Computed values

Within PBE, B32 LiAl(110) surface (4.5 Å thick film) is found to have an average nearest-neighbor distance of 2.697 Å, a film thickness t from the outermost nuclear positions of 2.607 Å and a shortest interatomic distance d_min of 2.634 Å. Sr₂ZrTiO₆ [Fm3̄m, cubic] was studied in PBE+SOC, where its computed bandgap energy equals 2.41 eV. Within PBE, BaSi(100) surface [Cmcm, orthorhombic] (9.9 Å thick film) is found to have a density of states within about 0.2 eV of the Fermi energy of 0.729 states/eV per atom. A neutral N vacancy defect (VN) (next to 1 Al and 3 Sc) in ScAlN₂ [R3m, rhombohedral] (cell size N_atoms = 28) was studied in LDA, where its mean radial shift ⟨Δr⟩ of the defect's first neighbours (negative if inward) equals -0.018 Å and its maximum displacement of a host atom from its unrelaxed position equals 0.057 Å.